First-principles data

| crystal | space group | system | method | remark | result | expt. |
|---|---|---|---|---|---|---|
| berndtite (SnS2) | No. 164 | - | vdW-DF-cx | - | frequency of the lowest Γ-point optical mode (negative values denote imaginary frequencies) 198.7 cm^-1 | - |
| La4S5O | Cm | - | SevenNet-0+D3(BJ) (machine-learned potential) | - | volume 25.0 Å³/atom | - |
| Cs3BrI2 | No. 139 | -1.5% (001) biaxial strain | B3LYP | - | calculated E_g^dir 5.388 eV | - |
| Li2AgNbO4 | No. 187 | under 8 GPa | GGA-PBEsol | - | average DOS within approximately ±0.2 eV of the Fermi level 0.180 states/eV per atom | - |
| Ti2Ni2GeSi3 | No. 6 | biaxially strained by +3% in the (001) plane, cell otherwise fixed | GGA-PBEsol | - | average DOS within approximately ±0.2 eV of the Fermi level 0.671 states/eV per atom | - |
| MnPtAgGa | F-43m | - | PW91 | - | magnetization M 0.99 μB per atom | - |
| La3YO6 | P3m1 | +1% biaxial strain in the (0001) plane, other dimensions held | HSEsol | - | calculated energy gap 5.32 eV | - |
| CaSeO4 | No. 63 | - | GGA-PBEsol | - | Debye temperature from elastic wave velocities 377.4 K | - |
| NaGaSe2 | No. 140 | - | GGA-PBEsol | - | volume 22.5 Å³/atom | - |
| GeBi2Te4 | No. 166 | -2% (0001) biaxial strain | HSE06 hybrid DFT | - | calculated energy gap 1.03 eV | unstrained GeBi2Te4 (R-3m): band gap 0.2 eV (0 K) |
| HfZrW2Nb2 | Imm2 | - | SevenNet-0 (machine-learned potential) | - | bulk modulus K 173 GPa | - |
| TiSTe | P63mc | on the lattice of MoSTe | HSEsol | - | calculated energy gap 0.00 eV | - |
| TiTa | No. 65 | -1.5% uniaxial deformation along [100] | EAM (force field) | - | strain energy E_s 0.819 meV/atom; σ (uniaxial, tension positive) -0.958 GPa | - |
| Ta2PbSiGe4 | No. 111 | -1% (001) biaxial strain | GGA-PBE | - | a 5.933 Å; lattice parameter c 6.036 Å; D_calc 6.938 g/cc; ⟨d_NN⟩ 2.516 Å; d_min(Pb–first shell) 2.837 Å; longest Pb–neighbour distance in the first coordination sphere 2.837 Å | - |
| PbSnSSe | Pmm2 | -4.5% uniaxial strain along [001] | HSE06 hybrid DFT | doubtful: the step to a band edge, which was taken from another method's bands, may not hold here | calculated energy gap 0.39 eV | - |
| MnFePd2 | No. 47 | - | GGA-PBE | - | magnetization M 0.00 μB per atom | - |
| Ba2InNbO6 | No. 123 | under 6 GPa | PET-OMat-S (machine-learned potential) | - | volume 14.4 Å³/atom | - |
| Fe3Co3Pt2 | No. 47 | - | GGA-PBEsol | - | magnetization M 1.76 μB per atom | - |
| LiTmV2O6 | C2/c | - | PBE+U | - | a 10.15 Å; unit-cell edge length b 8.409 Å; lattice parameter c 5.266 Å; β (conventional cell) 93.90 ° | - |
| FeSi | Fm-3m | - | GGA-PBEsol | not the ground state | average DOS within approximately ±0.2 eV of the Fermi level 1.392 states/eV per atom; Fermi velocity averaged over the Fermi surface 2.539 10⁵ m/s; spin polarisation in the vicinity of the Fermi level -60.44 %; largest on-site spin moment 1.193 μ_B; total energy with respect to the P213 structure 839.3 meV/atom | - |
| InAlPAs | No. 160 | -2% (0001) biaxial strain | GFN1-xTB (tight binding) | - | volume 23.1 Å³/atom | - |
| NiI2 | No. 166 | under 3 GPa | DFT-LDA | - | magnetization M 0.47 μB per atom | - |
| Si3GeO8 | No. 65 | - | GGA-PBEsol | - | D_calc 4.790 g/cc; ⟨d_NN⟩ 1.781 Å; a 5.988 Å; unit-cell edge length b 6.035 Å; lattice parameter c 5.465 Å; average Si-site bond length (6 nearest neighbors) 1.791 Å | - |
| Ge4Sn | C2/m | - | GGA-PBE | - | average Sn-site bond length (4 nearest neighbors) 2.663 Å | - |
| NbWMoSi6 | No. 44 | under 8 GPa | MS2 | - | average DOS within approximately ±0.2 eV of the Fermi level 0.236 states/eV per atom | - |
| Y6ScAlN8 | No. 12 | - | PET-MAD-S 1.6+D3(BJ) (machine-learned potential) | - | volume 13.4 Å³/atom | - |
| Sr3MgPtO6 | No. 167 | +1.6% uniaxial deformation along [1-100], cell otherwise fixed | DFT-LDA | doubtful | CBM effective mass 4.07 m_e | - |
| BiSbSe4 | Cmcm | - | GGA-PBEsol | - | frequency of the lowest Γ-point optical mode (negative values denote imaginary frequencies) -55.91 cm^-1 | - |
| Ir2PtCuAl8 | No. 21 | - | MACE-MPA-0 (machine-learned potential) | - | Hill-averaged shear modulus G_H 53.62 GPa; Hill Young's modulus E_H 143.2 GPa; ν (Hill average) 0.335; polycrystalline longitudinal sound velocity 5.353 km/s; transverse elastic wave velocity in the polycrystal 2.664 km/s; Debye temperature from elastic wave velocities 355.2 K | - |
| RbMnP3O9 | No. 146 | - | r2SCAN meta-GGA | - | largest on-site spin moment 4.600 μ_B | - |
| WV2CrN4 | No. 164 | - | SevenNet-0 (machine-learned potential) | - | Hill-averaged shear modulus G_H 72.88 GPa; Hill Young's modulus E_H 201.3 GPa; c11 430.2 GPa; c12 276.8 GPa; c13 134.6 GPa; c33 580.9 GPa | - |
| W2MoS3Se3 | - | free-standing 2D crystal, ΔL/L_0 = +3.6% along the in-plane direction orthogonal to a shortest lattice vector, other dimensions clamped | GFN1-xTB (tight binding) | - | calculated E_g^dir 1.613 eV | - |